{"formula": "In2O5Sn", "sg": "P-1", "xc": "r2SCAN+rVV10", "V/N [Å^3/atom]": 12.3}